We ran LAK with a full core hole on r2SCAN geometries on an O atom (neighbours Ga at 1.87 Å (which has 4 O), Ga at 1.91 Å (5 O), In at 2.14 Å (4 O); 3.65 Å from the defect) at an O vacancy (charge 0; the missing O was bonded to 2 In and 2 Zn; nearest metals In at 2.1 Å, In at 2.1 Å, Zn at 2.5 Å, Zn at 2.6 Å and Ga at 3.7 Å) in low-density amorphous structure of InGaZnO₄ at 5.24 grams per cubic centimetre (remark: such values missed their lab check; a learned potential made the glass; includes a lasting rearrangement of the glass) and found that its shift of the onset of the O K-edge absorption (relative to the same atom without the defect) is 0.64 eV and its shift of the centroid of the O K-edge absorption (relative to the same atom without the defect) is 0.52 eV.